Calculated properties

Formula	Space group	experimental value	Theory	Remark	Result
CrF₇Mo	#14	-	r2SCAN+U+rVV10	-	largest atomic magnetic moment 2.38 μ_B; magnetisation μ_0M 0.00 T; ferromagnetic stabilization energy relative to the lowest competing magnetic order -7 meV per magnetic atom
Cs2CoFe2O6	Cm	-	HSE06	-	largest atomic magnetic moment 3.67 μ_B; magnetisation μ_0M 0.00 T
Au2RuO6	P21/m	-	r²SCAN	the magnetic order is undecided	largest atomic magnetic moment 0.09 μ_B; magnetisation μ_0M 0.00 T; magnitude of the spin polarization at the Fermi level 35 %; ferromagnetic stabilization energy relative to the lowest competing magnetic order 1.2 meV per magnetic atom
CoNbPd₄	#129	-	r²SCAN	the magnetic order is undecided	largest atomic magnetic moment 2.15 μ_B; magnetisation μ_0M 0.00 T; magnitude of the spin polarization at the Fermi level 0.00 %; ferromagnetic stabilization energy relative to the lowest competing magnetic order -1 meV per magnetic atom
CoPt₃	#187	CoPt3 (L1_2 ordered, Pm-3m): ordered moment = 1.64 μB (for Co, bulk, chemically ordered, polarized neutron scattering); CoPt3 (Pm-3m): saturation magnetisation = 0.377 T	r²SCAN	-	largest atomic magnetic moment 2.30 μ_B; magnetisation μ_0M 0.65 T; magnitude of the spin polarization at the Fermi level 52 %; ferromagnetic stabilization energy relative to the lowest competing magnetic order 17 meV per magnetic atom
Ge₃MoSe₆	#13	-	r2SCAN+rVV10	-	largest atomic magnetic moment 1.47 μ_B; magnetisation μ_0M 0.00 T; magnitude of the spin polarization at the Fermi level 0.00 %; ferromagnetic stabilization energy relative to the lowest competing magnetic order -170 meV per magnetic atom
BaF₆MgV	#10	-	r2SCAN+U	-	largest atomic magnetic moment 2.17 μ_B; magnetisation μ_0M 0.00 T; ferromagnetic stabilization energy relative to the lowest competing magnetic order -67 meV per magnetic atom
O₃WZn	#12	-	r2SCAN+U	the magnetic order is undecided	largest atomic magnetic moment 0.58 μ_B; magnetisation μ_0M 0.00 T
Ge2TaSe4	P63/mmc	-	r2SCAN+rVV10	-	largest atomic magnetic moment 0.30 μ_B; magnetisation μ_0M 0.00 T; magnitude of the spin polarization at the Fermi level 0.00 %; ferromagnetic stabilization energy relative to the lowest competing magnetic order -16 meV per magnetic atom
Cu₂O₄Ru	#74	-	r²SCAN	-	largest atomic magnetic moment 1.28 μ_B; magnetisation μ_0M 0.31 T; magnitude of the spin polarization at the Fermi level 100 %
O₄Ru₂Sr	#109	-	r²SCAN	-	largest atomic magnetic moment 1.12 μ_B; magnetisation μ_0M 0.00 T; magnitude of the spin polarization at the Fermi level 0.00 %; ferromagnetic stabilization energy relative to the lowest competing magnetic order -52 meV per magnetic atom
CrN₅P₂	#55	-	r2SCAN+rVV10	-	largest atomic magnetic moment 1.51 μ_B; magnetisation μ_0M 0.14 T; magnitude of the spin polarization at the Fermi level 100 %; ferromagnetic stabilization energy relative to the lowest competing magnetic order 30 meV per magnetic atom
BF₆Ni	#2	-	r2SCAN+U	-	largest atomic magnetic moment 1.05 μ_B; magnetisation μ_0M 0.00 T; ferromagnetic stabilization energy relative to the lowest competing magnetic order -1 meV per magnetic atom
C₂Cr₄GaZn	#194	-	r²SCAN	-	largest atomic magnetic moment 2.03 μ_B; magnetisation μ_0M 0.07 T; magnitude of the spin polarization at the Fermi level 5 %; ferromagnetic stabilization energy relative to the lowest competing magnetic order -97 meV per magnetic atom
Ba₆Hf₃MoO₁₈TaTc	#186	-	r²SCAN	-	largest atomic magnetic moment 1.37 μ_B; magnetisation μ_0M 0.00 T; ferromagnetic stabilization energy relative to the lowest competing magnetic order -63 meV per magnetic atom
Fe3CuAl6	P4/mmm	-	r²SCAN	-	largest atomic magnetic moment 0.99 μ_B; magnetisation μ_0M 0.00 T; magnitude of the spin polarization at the Fermi level 0.00 %; ferromagnetic stabilization energy relative to the lowest competing magnetic order -24 meV per magnetic atom